1. rhombohedral Ni3Mn2Ge (R-3m), neutral O at an interstitial site, 24-atom cell: HSEsol DOS within ~0.4 eV of E_F 0.343 states/eV per atom, spin polarisation in the vicinity of the Fermi level -21.25 %, total spin moment m_s of the cell 38.75 μB, largest atomic spin magnetic moment 4.238 μB